Calculations on Sr2Au3Zn4Ga [P-4m2] with DFT (r2SCAN) yield a rigidity modulus of 15.7 GPa, a Young modulus of 43.9 GPa, a Poisson's ratio of 0.39, a theoretical density of 8.68 g cm⁻³, a K of 67.6 GPa and an A^U of 1.6.
Calculations on La8GaGe5 [I-4] with DFT (r2SCAN) yield a ρλ along the worst axis of 59.7 ×10⁻¹⁶ Ω m² and a degree of spin polarization of the current of -16 %.
Calculations on MgPdF6 [R-3] with DFT (r2SCAN) yield an average Bader volume of Mg of 4.5 Å3, an average Bader volume of Pd of 10.2 Å3 and an average Bader volume of F of 13.5 Å3.
Calculations on NaMnPaS4 [Imma] with DFT (r2SCAN) yield an EFG Vzz (Na) of -0.88 ×10²¹ V/m², an asymmetry parameter η of the Na EFG tensor of 0.32, an abs(CQ) for Na of 2.21 MHz, a highest NQR transition frequency for Na of 1.12 MHz, an EFG Vzz (Mn) of 2.49 ×10²¹ V/m² and an asymmetry parameter η of the Mn EFG tensor of 0.87.
Calculations on Ca2SiSe4 [P21/m] with r2SCAN with spin–orbit coupling yield a SOC-induced valence-band spin splitting of 0.00 meV, a spin-splitting coefficient αVB of 0.00 eV Å, a magnitude of the conduction-band spin splitting of 0.00 meV and a k-linear conduction-band spin-splitting coefficient of 0.00 eV Å.
Calculations on Sr2SnGeSe4 [P2/m] with r2SCAN+rVV10 yield a density-of-states mass of conduction electrons of 0.31 m_e, an effective density of states in the conduction band at 300 K of 4.4e+18 per cm³, an energy of the next conduction band above the lowest one of 0.87 eV, a hole effective mass mh* of 0.69 m_e, a mdh* of 0.70 m_e and a Nv at 300 K of 1.5e+19 per cm³.
Calculations on Fe2Ir3 [R-3m] with DFT (r2SCAN) yield a N(EF) with SOC of 0.84 per eV per atom and a cohesive energy with SOC of 5.76 eV per atom.
With DFT (r2SCAN), we obtain for Cu2AlSeS2 [Cc] (remark: metallic, and in good metals electrons carry most of the heat) a ratio of bulk modulus to shear modulus of 2.89, a vl of 5.23 km s⁻¹, a vt of 2.55 km s⁻¹, a mean acoustic wave velocity of 2.86 km s⁻¹, a Debye temp. of 319 K and a minimum lattice thermal conductivity of 0.80 W/m·K.
Calculations on CeOF2 [P4/mmm] with DFT (r2SCAN) yield an energy above the convex hull of 96 meV atom⁻¹, an energy of cohesion of 5.94 eV per atom and a theoretical density of 3.72 g cm⁻³.
Calculations on WMnRh6 [P4/mmm] with DFT (r2SCAN) yield a Mn atomic magnetic moment μ(Mn) of 3.89 μ_B.
Calculations on NpRh3H [Pm-3m] with DFT (r2SCAN) yield a N(EF) with SOC of 0.94 per eV per atom.
With DFT (r2SCAN), we obtain for SrPt2SnSb [P4/nmm] a reflectance at 450 nm of 38 %, a reflectance at 550 nm of 58 %, a reflectance at 633 nm of 56 % and a reflectance at 650 nm of 58 %.